Calculated properties

MoTe2 (space group P21/m), at 300 K by r2SCAN+rVV10 -> median free path (heat carriers) 58 nm, median speed (heat carriers) 2.2 km/s, median lifetime (heat carriers) 23 ps
tetragonal ordered CaSe<sub>0.75</sub>S<sub>0.25</sub> (space group P4/mmm, #123), at 300 K by r2SCAN+rVV10 -> median free path (heat carriers) 36 nm, median speed (heat carriers) 2.7 km/s, median lifetime (heat carriers) 14 ps